Computed values

When P substituting for C (next to 3 Si and 1 Ta) in TaSiC2 [P3m1] (25% P) is calculated with rSCAN, the DOS near EF (about ±0.4 eV) is 0.221 states/eV per atom. When the O_i× defect in rock salt lithium fluoride (32-atom cell) is calculated with HSE06@PBE (remark: doubtful), the computed widest DOS gap near the Fermi level EF is 6.626 eV. In experiments on undoped LiF (Fm-3m), the band gap is 13.6 eV (direct, at zone centre).